Computed values

crystal, symmetry, case, method, result
InZnCuSb2, "Pmmm, No. 47", under an applied pressure of 1.5 GPa, GGA-PBE, unit-cell parameter a 3.110 Å; lattice constant b 3.910 Å; c-axis lattice parameter 9.472 Å; ρ_calc 7.025 g/cc; mean distance to the closest neighbouring atom 2.744 Å; minimum first-shell distance around In 3.083 Å
NiCo5Fe2, "P4/mmm, No. 123", [001] axis strained uniaxially by -2%, GGA-PBEsol, avg. transverse strain ε_T 0.745 %
LuRbSeTe, "Pmm2, No. 25", lattice parameters set to CsLuSeTe values, GGA-PBE, calculated minimum direct band gap 1.442 eV
GaSc3Cu2O8, "R-3m, No. 166", under biaxial strain of -3% in the (11-20) plane, GGA-PBE, c-axis lattice parameter 14.33 Å; ρ_calc 4.755 g/cc; mean distance to the closest neighbouring atom 2.019 Å; minimum first-shell distance around Cu 1.954 Å; maximum distance from Cu to its first-shell neighbors 2.043 Å; out-of-plane strain normal to (11-20) 3.147 %